First-principles data

PbZn4S2Se3 (R3m), on the lattice of HgZn4S2Se3 by r2SCAN (remark: without LO-TO splitting) -> highest optical phonon frequency at Γ 367 cm-1
BSH (P21/m) by r2SCAN+D3(BJ) (remark: without LO-TO splitting) -> highest optical phonon frequency at Γ 2667 cm-1